Calculated properties

DFT-r2SCAN predicts that V_O+H near the SiO₂/relaxed Si₀.₂₅Ge₀.₇₅(001) interface (d_int = 0.0 Å (in a-SiO₂, from interface #1)) (remark: one site in one model; one charge is only metastable; the same calculation in HSE06 missed its lab check) has an Et − Ev (0/-1), Si₀.₂₅Ge₀.₇₅ of -0.13 eV.
DFT-PBEsol predicts that the band of the Ga-N stretch of N bonded to two C and Ga (mixed with the skeletal bend at N bonded to two C and Ga; the higher in wavenumber of 2 such; one mode per cell) at the reacting site after the step SiMe3(NMe2) → SiMe3* + NMe2* on bare GaAs(110) (1.4 nm² cell) (remark: the product may have lower forms) has a band position (harmonic approximation) of 521 cm-1.
G0W0@ωB97X-D3(BJ)//ωB97X-D3(BJ) predicts that gaseous HfCl2(OiPr) (name: dichloro(isopropoxo)hafnium) (remark: not checked against measurements) has an ionization energy of occupied level 1, counted from the highest, degenerate levels grouped of 7.3 eV, an ionization energy of occupied level 2, counted from the highest, degenerate levels grouped of 11.3 eV, an ionization energy of occupied level 3, counted from the highest, degenerate levels grouped of 11.8 eV, an ionization energy of occupied level 4, counted from the highest, degenerate levels grouped of 12.0 eV, an ionization energy of occupied level 5, counted from the highest, degenerate levels grouped of 12.7 eV and an ionization energy of occupied level 6, counted from the highest, degenerate levels grouped of 13.2 eV.
r2SCAN+rVV10 predicts that the band of the antisymmetric Hf-O stretch of OH bonded to two Hf (mixed with the bend of OH bonded to two Hf; the higher in wavenumber of 2 such; one mode per cell) at the reacting site before the step O-HfCl3* + H2O → O-HfCl2(OH)* + HCl (earlier: HfCl4 binds at O-H and loses Cl as HCl) on a-HfO₂ with 6.7 surface OH sites per nm² (slab model with a cell area of 1.2 nm²) (remark: one small patch, and a learned potential made the glass; less sure, as it couples to atoms that were held) has a contrib. of named motion to band of 60 %.
PBEsol + harmonic transition-state theory on rescaled r2SCAN geometries and vibrations predicts that iodine interstitial migration in cubic Al in Fm3̄m, No. 225 (I replacing Al at rest, the Al atom kicked out, gas reference HI and H₂ at 1 bar each, dilute, no compounds formed) (remark: not checked against measurements; the small cell strains the interstitial, raising its energy; the small cell strains the saddle, raising its energy; one saddle of the network is mostly a move of host atoms, with an assumed prefactor; a lower path may have been missed; reaching this path from the most stable site may cost more) has a log₁₀[Φ/(atoms m⁻¹ s⁻¹)] at 100 °C of -67.1, a log₁₀[Φ/(atoms m⁻¹ s⁻¹)] at 400 °C of -29.7 and a log₁₀[Φ/(atoms m⁻¹ s⁻¹)] at 800 °C of -12.3.
DFT-HSE06 predicts that a chromium substitutional on tin (Cr(Sn)) in rutile SnO₂ (energetically preferred configuration in each charge state) (remark: the spin is unsure; not checked against measurements) has a (+1/0) thermodynamic transition level above the valence band edge of 0.43 eV, a pressure coefficient of the (+1/0) charge transition level with respect to the valence band edge of 8 meV/GPa and a rate of change with pressure of EC − ET for the (+1/0) level of 47 meV/GPa.
r2SCAN molecular dynamics predicts that one impact of a neutral 50 eV Ar atom on Si(100)-(2×1):H with one H per dimer Si atom (incident at 55° from the normal, on a line that passes 1.07 Å from H 1.4 Å above the top and 1.85 Å from Si at the top, slab at 0 K) (remark: not checked against measurements; a longer run might end differently; one trajectory, not a mean) has a number of lost slab bonds between the atoms that remain, after relaxing of 8 and a number of bonds formed anew between the slab's remaining atoms, relaxed structure of 9.
r2SCAN with a full core hole gives an O atom (neighbours Zn at 2.02 Å (which has 4 O), Zn at 2.04 Å (5 O), Zn at 2.05 Å (4 O), In at 2.20 Å (6 O), Zn at 2.28 Å (5 O)) in amorphous In-Zn oxide (In:Zn = 1:5) (defect-free, quenched sample 5, 1 eV broadening, energy scale calibrated to ZnO's measured peak) (remark: such values missed their lab check; a learned potential made the glass) an O K-edge absorption threshold (taken at a cross-section of 0.25 Mb) of 532.25 eV, an intensity-weighted mean energy of the O K-edge absorption (528–548 eV) of 538.47 eV, a photon energy of the 1st of 2 absorption maxima at the oxygen K edge of 533.7 eV and an O K-edge absorption peak energy (2nd of 2 peaks) of 537.9 eV.